Relaxed structures from a DFT study of interstitial B in Ga3AlAs4 (P-43m)

They can include metastable forms and reference structures, such as a clean host or a free molecule. Learned potentials proposed many of the starting structures, and made any amorphous part.

A periodic cell (Al6As24BGa18, atomic moments summing to 0.6 μB), relaxed in r2SCAN with forces of up to 0.17 eV/Å left:
49
Lattice="-5.6712 -5.6712 5.6712 -5.6712 5.6712 5.6712 -5.6712 0 -11.3425" pbc="T T T"
Ga -8.468 -0.013 -8.498
As -7.008 1.418 -7.127
As -9.924 4.233 -7.081
As -9.847 -1.345 -6.977
Ga -8.411 -2.807 -5.67
Al -5.51 0.099 -5.685
Ga -8.471 2.799 -5.739
Al -11.336 5.663 -5.658
Al -11.35 0.03 -5.631
As -9.879 -4.247 -4.308
As -6.964 -1.341 -4.3
As -9.902 1.464 -4.27
As -12.733 4.239 -4.236
Ga -11.362 -2.833 -2.947
Ga -8.432 0.065 -2.919
Ga -14.181 -0.038 -2.82
Ga -11.313 2.846 -2.811
Ga -2.878 -0.133 -2.655
As -9.989 -1.305 -1.599
As -12.733 1.4 -1.425
As -7.03 1.379 -1.403
As -9.858 4.256 -1.422
As -4.327 -1.524 -1.285
Ga -8.482 -2.888 -0.693
Al -11.32 0.009 0.01
Ga -8.432 2.826 -0.015
Al -5.762 -0.113 0.103
B -7.815 -3.467 1.216
As -12.694 -1.516 1.345
As -9.829 1.378 1.382
As -4.281 1.35 1.439
As -7.131 4.253 1.489
As -9.761 -4.182 1.567
As -7.17 -1.54 1.641
Ga -14.182 -0.124 2.66
Ga -11.227 2.855 2.715
Ga -5.666 2.815 2.84
Ga -11.259 -2.758 2.945
Ga -5.564 -2.823 3.032
Ga -8.623 -0.069 2.997
As -12.632 1.268 3.899
As -7.112 -4.273 4.324
As -7.095 1.409 4.268
As -10.134 -1.258 4.49
Ga -8.625 -2.822 5.625
Ga -8.491 2.78 5.739
Al -12.042 0.72 6.228
As -7.137 -1.427 7.041
As -9.917 1.452 7.199

A periodic cell (Al6As24BGa18, atomic moments summing to 0.4 μB), relaxed in r2SCAN with forces of up to 0.35 eV/Å left:
49
Lattice="-5.6712 -5.6712 5.6712 -5.6712 5.6712 5.6712 -5.6712 0 -11.3425" pbc="T T T"
Ga -8.522 -0.025 -8.485
As -9.95 -1.421 -7.058
As -7.102 1.376 -7.051
Ga -8.539 -2.879 -5.683
Al -5.706 -0.138 -5.702
Al -11.336 -0.005 -5.641
Ga -8.457 2.814 -5.59
As -7.131 -1.506 -4.255
As -10.024 -4.195 -4.243
As -4.33 1.116 -4.157
As -9.893 1.369 -4.214
B -5.795 1.719 -2.92
Ga -11.327 2.839 -2.894
Ga -11.451 -2.83 -2.815
Ga -8.592 -0.176 -2.802
Ga -2.775 -0.17 -2.816
Ga -14.194 0.003 -2.815
As -7.037 1.112 -1.466
As -12.763 1.475 -1.483
As -9.901 4.199 -1.457
As -4.236 -1.506 -1.375
As -15.555 -1.418 -1.365
As -7.17 -4.208 -1.333
As -10.039 -1.497 -1.343
Al -11.338 0.128 -0.068
Ga -8.376 2.781 -0.125
Al -0.02 -0.006 0.01
Al -5.654 -0.141 0.075
Ga -8.661 -2.886 0.165
As -12.914 -1.075 1.312
As -1.423 -1.413 1.419
As -4.255 1.379 1.414
As -9.871 1.464 1.371
As -7.002 4.181 1.386
As -7.138 -1.462 1.497
Ga -11.354 -2.003 2.848
Ga -8.401 0.146 2.82
Ga -5.711 -2.836 2.917
Ga -14.307 0.137 2.893
Ga -11.356 2.805 2.854
Ga -5.578 2.846 2.852
As -7.13 -4.299 4.259
As -7.002 1.477 4.283
As -9.792 -1.108 4.384
Ga -8.55 -2.853 5.645
Ga -8.493 2.793 5.715
Al -11.372 0.117 5.764
As -7.145 -1.412 7.082
As -9.944 1.468 7.179

A periodic cell (Al6As24BGa18, charge -1), relaxed in r2SCAN with forces of up to 0.17 eV/Å left:
49
Lattice="-5.6712 -5.6712 5.6712 -5.6712 5.6712 5.6712 -5.6712 0 -11.3425" pbc="T T T"
As -7.079 -1.368 -9.907
As -7.088 1.394 -7.13
Ga -8.438 -2.873 -5.797
Al -5.658 -0.033 -5.729
Ga -8.458 2.823 -5.714
As -9.89 -4.216 -4.326
As -7.178 -1.335 -4.31
As -9.957 1.438 -4.307
As -4.249 1.362 -4.323
Ga -11.332 -2.855 -2.858
Ga -5.766 -2.658 -2.854
Ga -8.623 -0.014 -2.859
Ga -2.828 -0.006 -2.889
Ga -14.032 0.098 -2.832
Ga -5.776 2.615 -2.804
Ga -11.395 2.806 -2.827
As -9.903 4.346 -1.582
As -15.484 -1.354 -1.453
As -9.885 -1.503 -1.407
As -4.298 -1.351 -1.393
As -7.204 1.297 -1.362
As -12.574 1.317 -1.314
Ga -8.409 -3.043 -0.179
Ga -8.452 3.026 -0.169
Al -16.953 -0.036 -0.002
Al -5.796 -0.063 0.111
Al -10.464 -0.553 0.819
As -10.078 1.878 1.182
As -6.997 4.321 1.316
As -7.209 -1.667 1.438
As -12.677 -1.507 1.406
As -4.286 1.399 1.413
B -8.995 -1.072 2.323
Ga -14.119 -0.003 2.662
Ga -8.549 0.832 2.72
Ga -5.648 -2.947 2.796
Ga -2.866 0.004 2.828
Ga -5.568 2.962 2.789
As -9.853 -1.686 4.107
As -12.626 1.302 4.087
As -7.043 -4.347 4.245
As -4.267 -1.456 4.19
As -6.963 1.644 4.303
Al -11.16 -0.064 5.503
Al -5.667 -0.023 5.614
Ga -8.465 -2.936 5.654
Ga -8.506 2.941 5.694
As -7.078 -1.438 7.047
As -9.847 1.384 7.017

A periodic cell (Al6As24BGa18, charge -2, atomic moments summing to 0.5 μB), relaxed in r2SCAN with forces of up to 0.27 eV/Å left:
49
Lattice="-5.6712 -5.6712 5.6712 -5.6712 5.6712 5.6712 -5.6712 0 -11.3425" pbc="T T T"
As -6.97 1.335 -7.192
As -9.841 -1.39 -7.12
Ga -8.81 2.386 -6.108
Ga -8.443 -2.803 -5.658
Al -5.57 0.027 -5.64
As -12.628 4.244 -4.314
As -7.035 -1.359 -4.234
As -10 1.277 -4.247
As -9.785 -4.122 -4.097
Ga -5.587 -2.755 -2.817
Ga -11.275 -2.712 -2.796
Ga -14.105 -0.009 -2.831
Ga -8.492 0.01 -2.779
Ga -2.748 0.125 -2.814
Ga -11.286 2.852 -2.815
As -7.043 1.508 -1.476
As -9.839 4.363 -1.468
As -4.162 -1.343 -1.43
As -12.694 1.404 -1.364
As -9.968 -1.296 -1.27
As -6.952 -4.02 -1.22
Al -5.665 0.027 -0.064
Ga -8.506 2.894 -0.073
Ga -8.512 -2.717 0.102
Al -16.514 -0.174 0.157
Al -11.422 0.019 0.311
As -14.156 -1.362 0.783
As -4.216 1.389 1.331
As -7.133 4.36 1.296
As -9.846 1.518 1.436
As -9.941 -4.13 1.49
As -7.046 -1.33 1.47
B -12.514 -0.947 1.794
Ga -5.788 2.803 2.577
Ga -11.488 -2.51 2.707
Ga -2.747 -0.032 2.731
Ga -5.627 -2.816 2.849
Ga -8.497 0.058 2.871
Ga -13.815 0.184 2.972
As -4.354 4.124 3.932
As -7.034 1.446 4.217
As -6.867 -4.32 4.342
As -9.875 -1.408 4.267
Ga -8.426 -2.883 5.611
Al -5.681 -0.056 5.63
Ga -8.418 2.876 5.636
Al -11.225 0.07 5.695
As -7.077 -1.439 7.062
As -9.815 1.478 7.11

A periodic cell (Al6As24BGa18, charge -1), relaxed in r2SCAN with forces of up to 0.21 eV/Å left:
49
Lattice="-5.6712 -5.6712 5.6712 -5.6712 5.6712 5.6712 -5.6712 0 -11.3425" pbc="T T T"
As -7.107 1.377 -7.134
As -9.857 4.162 -6.974
Al -5.657 -0.041 -5.795
Ga -8.546 -2.854 -5.747
Ga -8.429 2.788 -5.621
As -7.115 -1.399 -4.396
As -4.229 1.362 -4.351
As -9.965 -4.268 -4.327
As -9.946 1.375 -4.292
As -12.803 -1.432 -4.198
Ga -5.679 -2.781 -3.009
Ga -11.37 -2.881 -2.864
Ga -8.527 -0.056 -2.907
Ga -11.416 2.799 -2.93
Ga -5.627 2.775 -2.884
Ga -2.899 0.029 -2.776
As -7.135 -4.124 -1.641
As -9.98 4.196 -1.568
As -9.966 -1.429 -1.466
As -4.323 -1.438 -1.462
As -12.818 1.393 -1.478
As -7.103 1.363 -1.528
Ga -8.517 -2.841 -0.09
Al -0.053 -0.014 -0.067
Ga -8.454 2.881 -0.148
Al -11.357 0.015 -0.048
Al -5.723 -0.007 -0.038
B -7.261 4.36 0.534
As -9.895 1.446 1.308
As -12.703 -1.437 1.408
As -7.132 -1.435 1.366
As -4.335 1.401 1.437
As -6.481 4.614 2.292
Ga -5.751 -2.878 2.801
Ga -14.212 -0.015 2.753
Ga -8.576 -0.036 2.771
Ga -2.871 -0.038 2.779
Ga -5.663 2.576 3.145
As -9.972 -1.417 4.219
As -4.307 -1.448 4.194
As -7.201 -4.169 4.321
As -7.219 1.236 4.364
Al -11.566 0.031 5.428
Ga -8.599 -2.767 5.738
Al -5.704 -0.095 5.696
Ga -8.618 2.795 5.667
As -10.069 1.348 7.007
As -7.147 4.23 7.002
Ga -8.624 -0.035 8.492

A periodic cell (Al12As48BGa36, charge +3), relaxed in r2SCAN with forces of up to 0.15 eV/Å left:
97
Lattice="5.6712 11.3425 5.6712 5.6712 5.6712 -11.3425 -5.6712 11.3425 -5.6712" pbc="T T T"
Ga 0.078 14.177 -14.193
As 1.425 15.606 -12.747
Ga -2.791 14.211 -11.355
Ga 2.84 19.831 -11.353
Ga 2.837 8.492 -11.276
Al 0.019 11.359 -11.328
Ga 2.848 14.178 -11.334
Al 0.01 17.02 -11.334
As 4.264 9.935 -9.927
As 1.428 12.773 -9.916
As -1.398 15.612 -9.916
As 4.257 15.615 -9.918
As 1.423 18.438 -9.925
As 4.248 21.272 -9.94
Ga 5.656 8.466 -8.558
Ga 8.425 17.121 -8.579
Ga 2.848 5.734 -8.52
Ga -0.005 8.542 -8.473
Ga -2.839 11.406 -8.507
Ga 2.841 11.354 -8.506
Ga 0.008 14.187 -8.504
Ga 5.661 14.154 -8.546
Ga 2.825 17.021 -8.503
Ga 0.008 19.853 -8.516
Ga 5.657 19.89 -8.479
Ga 2.871 22.676 -8.481
As 4.274 7.093 -7.083
As 1.435 9.942 -7.079
As 7.098 9.884 -7.124
As -1.402 12.762 -7.076
As 4.266 12.775 -7.089
As 1.42 15.606 -7.076
As 7.109 15.605 -7.088
As 4.265 18.427 -7.093
As 1.416 21.269 -7.085
As 7.12 21.25 -7.066
As 4.284 24.132 -7.113
Al 0.027 5.69 -5.661
Ga 2.849 8.52 -5.672
Al 0.018 11.347 -5.669
Al 5.679 11.32 -5.724
Ga -2.88 14.134 -5.696
Ga 2.833 14.18 -5.672
Al -0.044 16.988 -5.681
Ga 2.868 19.878 -5.687
Ga -2.839 8.505 -5.603
B -5.611 11.396 -5.61
Ga 8.472 14.13 -5.582
Al 5.672 17.045 -5.642
As -4.375 12.628 -4.382
As 10.114 15.775 -4.356
As -1.395 9.936 -4.253
As 4.281 9.938 -4.261
As 1.427 12.764 -4.255
As -1.444 15.557 -4.259
As 4.267 15.594 -4.262
As 1.476 18.391 -4.292
As 1.438 7.105 -4.25
As 7.07 12.729 -4.211
As 7.065 18.45 -4.229
As 4.24 21.286 -4.229
Ga -2.867 11.315 -2.875
Ga 2.853 11.35 -2.854
Ga 0.103 19.769 -2.884
Ga 0.073 2.823 -2.841
Ga -2.794 5.655 -2.805
Ga 2.844 5.68 -2.84
Ga 0.017 8.505 -2.83
Ga -0.001 14.162 -2.846
Ga 5.67 14.206 -2.812
Ga 2.87 16.999 -2.81
As -1.439 12.751 -1.452
As 1.424 4.264 -1.413
As -1.403 7.102 -1.409
As 4.26 7.104 -1.415
As 1.439 9.942 -1.423
As 4.261 12.756 -1.414
As 1.408 15.6 -1.43
As 7.126 15.615 -1.439
As -1.414 18.435 -1.418
As 4.238 18.458 -1.399
As 1.329 21.442 -1.244
Al -0.008 5.666 -0.015
Ga 2.807 8.482 -0.012
Al -0.021 11.323 -0.034
Al 5.709 11.374 -0.002
Ga 2.872 14.217 -0.023
Al 0.033 17.004 0.026
As 1.412 7.077 1.406
As 4.264 9.934 1.445
As 1.375 12.838 1.367
As 7.121 12.781 1.389
As 4.285 15.58 1.437
As 1.446 18.397 1.435
Ga 2.809 5.644 2.798
Al 4.349 10.033 4.302
As 4.43 12.671 4.422

A periodic cell (Al12As48BGa36, charge +1), relaxed in r2SCAN with forces of up to 0.11 eV/Å left:
97
Lattice="5.6712 11.3425 5.6712 5.6712 5.6712 -11.3425 -5.6712 11.3425 -5.6712" pbc="T T T"
As 1.188 18.44 -15.585
Ga 2.73 17.034 -14.187
As 1.408 15.558 -12.757
As 4.223 18.429 -12.789
As 4.28 12.718 -12.728
As 2.059 21.909 -12.141
Al -0.013 17.039 -11.441
Al 5.652 17.01 -11.359
Al 5.669 11.237 -11.308
Al 0.009 11.332 -11.323
Ga 2.846 14.149 -11.337
Ga 3.019 19.8 -11.165
As -1.402 15.625 -9.964
As 1.392 18.433 -9.961
As 4.276 9.679 -9.908
As 1.448 12.719 -9.904
As 7.072 12.733 -9.931
As 4.256 15.585 -9.935
As 7.069 18.419 -9.938
As 4.375 21.292 -9.81
B 5.306 8.132 -8.849
Ga 2.867 11.235 -8.512
Ga -2.818 11.371 -8.515
Ga 0.003 14.182 -8.509
Ga 5.67 14.169 -8.506
Ga 2.825 17.004 -8.535
Ga 2.848 22.695 -8.465
Ga 5.658 25.504 -8.515
Ga 5.737 19.826 -8.44
Ga 6.419 9.27 -7.725
As 4.255 7.084 -7.322
As 1.378 9.913 -7.095
As 4.256 12.726 -7.105
As -1.447 12.789 -7.06
As 1.42 15.596 -7.098
As 7.077 15.588 -7.097
As 4.241 18.416 -7.107
As 1.41 21.267 -7.089
As 7.113 21.274 -7.057
As 4.27 24.105 -7.06
Ga 2.864 8.498 -5.767
Ga 2.835 2.843 -5.671
Al -0.016 5.703 -5.653
Ga -2.834 8.516 -5.669
Al -0.026 11.346 -5.669
Ga 2.824 14.159 -5.683
Ga 8.499 14.181 -5.676
Al -0.009 17.003 -5.689
Al 5.625 16.98 -5.691
Ga 2.834 19.839 -5.687
Ga 8.461 19.771 -5.713
Ga -2.937 14.177 -5.644
Al 5.644 11.508 -5.505
As 1.437 7.117 -4.282
As 4.258 9.911 -4.287
As 1.401 12.754 -4.261
As -1.432 15.576 -4.265
As 4.229 15.583 -4.252
As 9.907 15.576 -4.266
As 1.41 18.424 -4.277
As 7.029 18.395 -4.284
As 4.241 21.266 -4.262
As -1.453 9.954 -4.237
As 7.096 12.87 -4.128
Ga 2.838 5.678 -2.862
Ga 2.825 11.333 -2.855
Ga 8.427 16.955 -2.887
Ga -2.64 17.2 -2.903
Ga 5.644 19.832 -2.853
Ga 0.08 19.921 -2.871
Ga -2.819 5.658 -2.825
Ga 0 8.514 -2.828
Ga 5.672 8.512 -2.842
Ga 0.003 14.181 -2.832
Ga 5.638 14.243 -2.759
Ga 2.817 17.016 -2.846
As 1.405 4.248 -1.458
As 4.253 7.083 -1.433
As 1.414 9.93 -1.417
As 4.233 12.751 -1.422
As 1.416 15.593 -1.418
As 7.067 15.626 -1.366
As 4.235 18.429 -1.419
As -1.285 18.547 -1.408
As 1.459 21.302 -1.425
Ga 2.829 8.491 -0.02
Al 5.662 11.346 -0.015
Ga 2.824 14.165 0
Al 0.044 17.025 0.012
As 4.257 9.912 1.388
As 7.087 12.757 1.402
As 4.249 15.594 1.405
As 1.443 18.437 1.435
Ga 2.817 11.309 2.791
Ga 5.653 14.159 2.81
As 4.223 12.724 4.202
Al 5.612 11.293 5.61

A periodic cell (Al12As48BGa36, charge -1), relaxed in r2SCAN:
97
Lattice="5.6712 11.3425 5.6712 5.6712 5.6712 -11.3425 -5.6712 11.3425 -5.6712" pbc="T T T"
Ga 2.841 11.357 -14.17
Ga 0.014 14.178 -14.191
Ga 2.81 22.646 -14.147
As 1.425 15.604 -12.76
As 4.235 24.003 -12.689
Al 5.663 11.338 -11.324
Al -0.014 11.359 -11.339
Ga 2.839 14.179 -11.335
Ga -2.747 14.262 -11.35
Al 0.04 17.044 -11.338
Ga 2.855 19.845 -11.323
Al 5.684 22.664 -11.291
Ga 2.804 8.614 -11.248
As 6.966 18.543 -9.97
As 4.258 9.971 -9.863
As 1.42 12.75 -9.922
As 7.069 12.713 -9.903
As -1.35 15.637 -9.922
As 4.26 15.597 -9.921
As 1.438 18.446 -9.9
As 4.227 21.294 -9.893
Ga -0.004 8.509 -8.491
Ga 5.671 8.475 -8.518
Ga 2.844 11.372 -8.461
Ga 0 14.155 -8.505
Ga 5.688 14.176 -8.508
Ga 2.84 17.002 -8.491
Ga 5.613 19.903 -8.479
Ga 2.808 22.697 -8.479
Ga 8.338 17.312 -8.438
As 4.255 7.079 -7.085
As 1.415 9.94 -7.069
As 7.073 9.879 -7.072
As -1.436 12.736 -7.094
As 4.278 12.773 -7.057
As 1.43 15.555 -7.088
As 7.108 15.629 -7.114
As 4.252 18.437 -7.078
As 7.072 21.3 -7.076
As 4.26 24.121 -7.094
As 9.871 18.574 -6.963
As 1.379 21.285 -7.038
Al 0.019 5.675 -5.659
Ga 2.838 8.506 -5.665
Al -0.011 11.349 -5.655
Al 5.681 11.327 -5.66
Ga -2.83 14.172 -5.666
Ga 8.535 14.192 -5.686
Al 0.024 16.975 -5.687
Al 5.684 17.02 -5.681
Ga 2.855 14.171 -5.642
Ga 2.838 19.85 -5.648
As -4.27 12.727 -4.293
As 7.103 12.762 -4.266
As 4.307 15.586 -4.262
As 9.943 15.611 -4.265
As 1.546 18.281 -4.287
As 1.429 7.087 -4.237
As -1.405 9.909 -4.248
As 4.257 9.922 -4.241
As 1.418 12.754 -4.239
As -1.415 15.594 -4.247
As 7.076 18.447 -4.248
As 4.256 21.278 -4.242
Ga -0.05 19.519 -2.966
Ga -2.833 11.341 -2.857
Ga 5.708 14.19 -2.86
Ga 8.509 17.022 -2.851
Ga 0.011 2.839 -2.812
Ga 2.856 5.656 -2.839
Ga 0.038 8.529 -2.798
Ga 5.661 8.499 -2.805
Ga 2.82 11.321 -2.817
Ga 0.005 14.182 -2.825
Ga 2.923 16.962 -2.811
Ga 2.778 22.662 -2.836
As 4.234 12.816 -1.476
As 1.32 21.169 -1.52
As 1.425 4.268 -1.401
As 4.264 7.036 -1.424
As -1.403 7.095 -1.406
As -1.418 12.751 -1.421
As 1.424 15.608 -1.41
As 7.107 15.613 -1.42
As 4.274 18.43 -1.389
As 1.484 9.891 -1.336
Al 5.722 11.555 -0.051
Al -0.001 11.326 -0.015
Ga 2.843 14.203 0.005
Ga 2.811 19.888 -0.044
Ga 2.937 8.435 0.114
B 4.319 9.099 1.439
As 7.197 12.88 1.39
As 4.269 15.606 1.433
As 1.442 18.441 1.413
As 4.738 10.907 2.017
Al 5.653 11.322 5.582

A periodic cell (Al12As48BGa36, atomic moments summing to 0.6 μB), relaxed in r2SCAN with forces of up to 0.19 eV/Å left:
97
Lattice="5.6712 11.3425 5.6712 5.6712 5.6712 -11.3425 -5.6712 11.3425 -5.6712" pbc="T T T"
Ga 2.828 11.357 -14.18
As 4.251 12.759 -12.757
As 1.408 15.593 -12.761
As 4.222 24.004 -12.7
Ga -2.772 14.248 -11.375
Ga 2.791 8.584 -11.266
Al 5.629 11.307 -11.346
Ga 2.824 14.171 -11.345
Al 0.025 17.035 -11.345
Ga 2.846 19.822 -11.341
Al 5.673 22.651 -11.305
As 4.233 9.947 -9.877
As 7.021 12.669 -9.9
As 1.41 12.751 -9.927
As -1.375 15.616 -9.944
As 4.246 15.586 -9.928
As 1.43 18.432 -9.909
As 6.993 18.513 -9.943
As 4.216 21.275 -9.916
Ga 5.655 8.475 -8.516
Ga 8.469 11.287 -8.48
Ga 2.822 11.361 -8.474
Ga -0.017 14.152 -8.516
Ga 5.653 14.159 -8.52
Ga 2.825 16.988 -8.497
Ga 5.608 19.898 -8.489
Ga 2.808 22.691 -8.511
Ga 5.668 25.519 -8.519
Ga 8.296 17.304 -8.305
As 4.245 7.076 -7.086
As 1.401 9.925 -7.082
As 7.062 9.87 -7.071
As -1.442 12.737 -7.092
As 4.254 12.761 -7.065
As 1.413 15.546 -7.094
As 7.077 15.58 -7.087
As 4.235 18.431 -7.093
As 1.399 21.257 -7.081
As 7.066 21.293 -7.085
As 4.247 24.105 -7.108
As 9.905 18.548 -6.98
Al -0.007 5.686 -5.675
Ga 2.825 8.5 -5.676
Al -0.016 11.338 -5.668
Al 5.665 11.321 -5.672
Ga -2.842 14.167 -5.67
Ga 2.828 14.157 -5.651
Ga 8.524 14.166 -5.669
Al 0.006 16.965 -5.691
Al 5.658 17.019 -5.687
Ga 2.83 19.84 -5.654
Al 5.651 22.698 -5.672
As 1.409 7.088 -4.252
As -1.427 9.914 -4.264
As 4.242 9.916 -4.255
As -4.265 12.735 -4.273
As 7.076 12.758 -4.271
As 4.261 15.602 -4.283
As 9.921 15.603 -4.261
As 1.475 18.329 -4.282
As 7.061 18.432 -4.256
As 4.243 21.272 -4.256
As 1.407 12.735 -4.237
As -1.425 15.584 -4.248
Ga 2.826 5.635 -2.877
Ga 5.684 14.217 -2.888
Ga -0.068 19.61 -2.908
Ga -0.005 2.854 -2.835
Ga 0.013 8.519 -2.813
Ga 5.646 8.492 -2.839
Ga -2.841 11.328 -2.844
Ga 2.823 11.306 -2.814
Ga -0.004 14.166 -2.83
Ga 2.87 16.977 -2.827
Ga 8.497 17.024 -2.847
Ga 5.654 19.849 -2.834
Ga 2.796 22.662 -2.84
As 4.263 6.999 -1.474
As 4.236 12.834 -1.496
As 1.315 21.208 -1.507
As 1.414 4.253 -1.415
As -1.41 12.731 -1.42
As 1.41 15.596 -1.415
As 7.082 15.618 -1.43
As 4.24 18.435 -1.415
As 1.478 9.862 -1.345
Al 5.838 11.609 -0.163
Ga 2.871 8.306 0.048
Al 0.01 11.305 -0.004
Ga 2.836 14.198 0.002
Ga 2.792 19.871 -0.039
B 4.229 8.984 1.403
As 7.185 12.871 1.408
As 4.252 15.612 1.416
As 1.412 18.436 1.406
As 4.393 10.871 1.589
Al 5.657 11.322 5.637

A periodic cell (Al6As24BGa18, charge +1), relaxed in r2SCAN with forces of up to 0.34 eV/Å left:
49
Lattice="-5.6712 -5.6712 5.6712 -5.6712 5.6712 5.6712 -5.6712 0 -11.3425" pbc="T T T"
Al -5.753 0.008 -11.236
As -7.135 1.424 -7.082
As -10.074 4.081 -6.817
Al -5.685 -0.001 -5.695
Ga -8.551 -2.743 -5.527
Ga -8.518 2.712 -5.525
As -10.029 -4.182 -4.201
As -7.08 -1.359 -4.196
As -9.963 1.304 -4.175
Ga -2.816 -0.011 -2.92
Ga -5.69 2.785 -2.878
Ga -11.481 -2.718 -2.81
Ga -11.38 2.783 -2.827
Ga -8.51 -0.028 -2.74
Ga -14.197 -0.026 -1.946
As -7.117 -4.244 -1.495
As -4.233 -1.384 -1.488
As -9.964 -1.421 -1.367
As -7.075 1.41 -1.399
As -9.961 4.225 -1.426
As -12.647 1.541 -1.094
Ga -8.497 -2.86 -0.023
Al -5.638 -0.012 -0.018
Ga -8.493 2.837 -0.022
Al -11.279 -0.03 0.147
As -7.045 4.276 1.34
As -9.921 -4.267 1.372
As -6.997 -1.497 1.378
As -4.193 1.421 1.357
As -1.473 -1.46 1.453
As -12.808 -1.431 1.457
As -9.838 1.416 1.455
Ga -5.532 -2.967 2.748
Ga -5.611 2.865 2.728
Ga -8.409 -0.051 2.785
Ga -14.261 0.011 2.834
Ga -2.854 -0.002 2.834
Ga -11.318 2.829 2.808
As -9.903 -1.459 4.123
As -7.005 1.43 4.137
As -7.018 -4.326 4.164
As -4.223 -1.471 4.211
Ga -8.513 -2.914 5.475
Al -11.369 -0.061 5.473
Al -5.612 0.018 5.549
Ga -8.417 2.893 5.484
As -7.177 -1.361 6.838
As -9.825 1.342 6.764
B -8.514 0.007 7.429

A periodic cell (Al12As48BGa36, charge +1), relaxed in r2SCAN:
97
Lattice="5.6712 11.3425 5.6712 5.6712 5.6712 -11.3425 -5.6712 11.3425 -5.6712" pbc="T T T"
As 1.398 18.427 -15.586
Ga 2.825 17.005 -14.18
Ga 2.844 22.67 -14.16
Ga 2.826 11.331 -13.285
As 1.432 15.574 -12.747
As 4.374 12.908 -12.455
Al 5.661 5.678 -11.339
Ga -2.825 14.174 -11.341
Al 0.003 16.993 -11.327
Ga 2.848 19.834 -11.333
Ga 2.882 8.4 -11.208
Al 5.742 11.327 -11.212
Al -0.082 11.376 -11.22
Ga 2.809 14.288 -11.182
As 4.272 9.907 -9.868
As 1.402 12.776 -9.866
As 7.133 12.782 -9.869
As -1.426 15.593 -9.911
As 1.425 18.421 -9.918
As 4.276 21.278 -9.934
As 4.277 15.675 -9.84
Ga 2.9 5.596 -8.486
Ga 5.684 8.486 -8.455
Ga 2.838 11.341 -8.478
Ga -2.908 11.409 -8.497
Ga -0.023 14.192 -8.463
Ga 5.682 14.187 -8.478
Ga 5.687 19.86 -8.515
Ga 2.841 22.68 -8.514
Ga 5.784 25.411 -8.515
Ga 2.831 17.056 -8.444
As 4.256 7.061 -7.062
As 1.402 9.919 -7.093
As 7.1 9.919 -7.063
As -1.453 12.767 -7.07
As 4.259 12.76 -7.08
As 1.408 15.606 -7.066
As 7.11 15.605 -7.079
As 9.913 18.445 -7.099
As 4.273 18.465 -7.059
As 1.408 21.276 -7.102
As 4.274 24.081 -7.092
As 6.946 21.113 -6.774
Ga 2.816 8.491 -5.678
Al -0.027 11.323 -5.686
Al 5.672 11.336 -5.67
Ga -2.888 14.182 -5.682
Ga 2.828 14.171 -5.676
Ga 8.525 14.173 -5.668
Al -0.023 17.018 -5.678
Al 5.686 17.011 -5.674
Ga 2.827 19.879 -5.673
As 1.387 7.066 -4.265
As -1.445 9.905 -4.267
As 4.248 9.905 -4.279
As 1.402 12.729 -4.293
As 7.101 12.75 -4.268
As -1.455 15.599 -4.287
As 4.26 15.59 -4.28
As 1.403 18.441 -4.284
As 9.999 15.529 -4.249
As 7.11 18.347 -4.194
As 4.175 21.3 -4.199
Ga 2.809 11.301 -2.878
Ga -0.049 14.137 -2.917
Ga 5.671 14.163 -2.868
Ga 2.823 17.007 -2.899
Ga -0.009 19.849 -2.865
Ga 5.688 19.87 -2.883
Ga 2.816 5.67 -2.835
Ga -0.029 8.486 -2.849
Ga 5.664 8.502 -2.848
As 4.251 12.712 -1.487
As 1.377 15.56 -1.536
As 4.265 18.442 -1.52
As 1.363 4.279 -1.425
As 4.241 7.091 -1.429
As 1.392 9.913 -1.425
As -1.421 12.749 -1.428
As 7.114 15.554 -1.444
As -1.424 18.438 -1.441
As 1.371 21.305 -1.449
Ga 2.768 14.108 -0.168
Ga 2.889 19.913 -0.157
Al -0.038 16.946 -0.128
Al 5.723 17.063 -0.143
Ga 2.833 8.509 -0.01
Al -0.002 11.352 -0.001
Al 5.662 11.352 -0.017
As 4.172 15.659 1.135
As 1.503 18.361 1.157
As 4.252 9.935 1.396
As 1.433 12.776 1.402
As 7.02 12.824 1.404
B 2.838 17.007 1.774
Ga 2.838 11.341 2.824
Ga 5.557 14.281 2.801
